First-principles data

[PBEsol] MgZnO2 (R3m), at 8 GPa: cell parameter a = 3.175 angstrom, unit-cell edge length c = 30.94 angstrom, density = 4.488 g/cm^3, mean nearest-neighbor separation = 1.937 angstrom, smallest first-neighbour distance of oxygen = 1.930 angstrom, longest O–neighbour distance in the first coordination sphere = 1.947 angstrom
[PBE] chalcopyrite ZnSnAs2 (I-42d), at 1.5 GPa: cell parameter a = 5.889 angstrom, unit-cell edge length c = 11.83 angstrom, density = 5.406 g/cm^3, mean nearest-neighbor separation = 2.515 angstrom, smallest first-neighbour distance of tin = 2.640 angstrom, longest Sn–neighbour distance in the first coordination sphere = 2.640 angstrom; vs observed: ZnSnAs2 (I-42d) at ambient pressure: a = 5.852 Å; ZnSnAs2 (chalcopyrite, I-42d) at ambient pressure: density = 5.53 g/cm³ (pycnometric)